Simulation summary

[r2SCAN+U] Co1 Fe1 O6 Sr2 (I4/mmm): field gradient Vzz (Sr) = -1.34 ×10²¹ V/m², field gradient's asymmetry (Sr) = 0.00, quadrupole coupling size (Sr) = 9.86 MHz, highest NQR line (Sr) = 1.64 MHz, field gradient Vzz (Co) = 9.89 ×10²¹ V/m², field gradient's asymmetry (Co) = 0.00